First-principles data

Within scalar-relativistic r²SCAN, the palladium–lead neutral-atom pair in isolation (screened-to-unscreened ratio of the internuclear potential, for the lowest state found) (remark: not checked against measurements; lacks spin-orbit coupling, which matters here) is found to have a screening function at an interatomic distance of 1.2 Å of 0.00295, a screening function at an interatomic distance of 1.3 Å of 0.00207, a screening function at an interatomic distance of 1.4 Å of 0.00144, a screening function at an interatomic distance of 1.5 Å of 0.000972, a screening function at an interatomic distance of 1.6 Å of 0.000638 and a screening function at an interatomic distance of 1.8 Å of 0.000219.

TiCl4 adsorbed on bare anatase TiO2(001) (coverage 0.78 per nm², reacted: split into TiCl2 (on O) and 2 × Cl (on Ti), 2 Ti-Cl bonds opened) was studied in ωB97M-V//r²SCAN+rVV10 (remark: not checked against measurements; the real surface's reconstruction is left out; other products may be lower), where its reactive adsorption energy from the gas (negative if exothermic) equals -3.99 eV.

A Cl atom (in Cl3Sn; bonded to Sn; one of 3 alike) of reacted SnCl4 (split into Cl3Sn (on Si) and Cl (on Si)) on Si(100)-(2×1), with one H on each dimer atom (coverage 0.85 per nm²) was studied in r²SCAN ΔSCF on r²SCAN+rVV10 geometries (remark: its lab check passed, but had no case like this; other products may be lower), where its Cl 2p3/2 binding energy (referenced to the vacuum level of the adsorbate-free surface, calibrated to one measured line) equals 203.35 eV.

Within a collision-limit estimate on ωB97M-V//PBE0-D3(BJ), the gas-phase reaction SeMe(NH2) → SeMe + NH2 (remark: not checked against measurements) is found to have a log10 of an upper bound on the high-pressure rate constant in s⁻¹ at 200 °C of -8.4, a log10 of an upper bound on the high-pressure rate constant in s⁻¹ at 300 °C of -3.9 and a log10 of an upper bound on the high-pressure rate constant in s⁻¹ at 400 °C of -0.7.

Within ωB97M-V//ωB97X-D3(BJ), SiFCl2I⁻(g) → SiFClI(g) + Cl⁻(g) (remark: not checked against measurements) is found to have a D(0 K) of 2.23 eV.

Within RPBE//rev-vdW-DF2, the reaction Ti(C6H6)2* → Ti(C6H6)* + C6H6* on Si-terminated C54-TiSi2(111) precovered with 17.6 Si per nm² (slab cell with a surface area of 1.82 nm²) (remark: the layer is metastable; DFT didn't follow the whole path; the clean surface's cell may differ in width; the clean surface's value is doubtful) is found to have a change in apparent activation energy relative to the clean surface, both measured from the gas phase of -0.09 eV.

CH3CH(CH3)NCHCO* → CH3CH(CH3)NCH* + CO* on Ni(111) was studied in RPBE//rev-vdW-DF2 (remark: not checked against measurements), where its ΔE_rxn (species adsorbed separately) equals -1.04 eV.

Co migration by the vacancy mechanism in MoP in P-6m2 (on P's site, paired with a vacancy of P) was studied in DFT-r2SCAN (remark: this method missed its lab check; an upper bound), where its diffusion activation energy at constant vacancy concentration equals 1.84 eV.